Crystal	System	Functional	Remark	Relative energy of La at this site vs. the film center (negative if more stable here) [eV per La]
substrate-free HfO2 film 6 cation layers thick, cut parallel to the (-111) plane of the monoclinic P21/c crystal	bare, doped with 1 La for Hf and 1 interstitial H per 44 Å² cell, dopants in the second cation layer	PBEsol on r2SCAN+rVV10 geometries	the same calculation in r2SCAN+rVV10 missed its lab check	-0.085